Calculated properties

| Crystal | Space group | Case | Theory | Remark | Result |
|---|---|---|---|---|---|
| orthorhombic Ca₄NiAu₃ | Pmm2 | - | GGA-PBEsol | - | near-Fermi-level density of states (DOS, window half-width ≈ 0.2 eV) 0.475 states/eV per atom |
| monoclinic AgCuS₂ | P2₁/c | - | r²SCAN | - | reflectance at 589 nm 47.22 %; 589 nm refractive index 2.054; optical extinction coefficient at a wavelength of 589 nm 2.498; 193 nm refractive index 2.035; optical extinction coefficient at a wavelength of 193 nm 1.776 |
| trigonal NaPdAu₃C₆N₆ | P312 | 12 GPa | r²SCAN | doubtful: the average over energy may be far from the value at the Fermi level itself, and can even change the other way | near-Fermi-level density of states (DOS, window half-width ≈ 0.4 eV) 0.334 states/eV per atom |
| tetragonal SbOBr | P4/nmm | biaxially strained by +3% in the (001) plane | LDA (VWN) | - | electron effective mass 0.33 m₀ |
| SrGe2Br6 | C2/m | - | DFT-LDA | - | formation enthalpy -1.36 eV per atom |
| trigonal MgHg₄S₅ | P3m1 | -3% [11̄00] uniaxial strain, lateral dimensions fixed | r²SCAN | - | average distance from each atom to its closest neighbor 2.511 Å; shortest bond length from Mg to its first coordination sphere 2.424 Å; maximum first-shell bond length around magnesium 2.472 Å |
| orthorhombic B₆NP₅ | Pmm2 | biaxially strained by -1.5% in the (001) plane | DD-RSH-CAM | - | calculated direct band gap 1.724 eV; median energy of optical transitions 7.287 eV |
| tetragonal K₄WO₅ | I4 | +2% equibiaxial strain in (110), other strain components zero | PET-OMat-S (machine-learned potential) | - | strain energy 2.945 meV atom⁻¹; average in-plane normal stress (+ tensile, − compressive) 1.166 GPa |
| hexagonal W₂In₂C | P6₃/mmc | - | r²SCAN | - | near-Fermi-level density of states (DOS, window half-width ≈ 0.2 eV) 0.457 states/eV per atom |
| orthorhombic AsN₂F₅ | Immm | - | TASK | - | electron effective mass 1.68 m₀ |
| Na4GaCl5 | C2/m | +1% biaxial strain in the (001) plane | SevenNet-l3i5 (machine-learned potential) | - | strain energy 0.648 meV atom⁻¹; average in-plane normal stress (+ tensile, − compressive) 0.422 GPa |
| rhombohedral In₂Al₅P₃As₄ | R3m | 1 GPa | MACE-MPA-0+D3(BJ) (machine-learned potential) | - | volume per atom 22.9 Å3/atom |
| monoclinic Ta₂ReS₃Se₃ | Cm | - | r2SCAN+D3(BJ) | - | volume per atom 20.0 Å3/atom |
| orthorhombic Al₃BAs₃Sb | Amm2 | uniaxial strain ε = -1% along [001] | GGA-PBEsol | - | volume per atom 21.7 Å3/atom |
| orthorhombic CTe₂ | Pnma | - | DD-PBE0+SOC | - | calculated direct band gap 1.595 eV |
| orthorhombic Al₄CO₄ | Cmc2₁ | - | LAK | doubtful | hole effective mass m_h* harmonically averaged over directions 5.443 m₀ |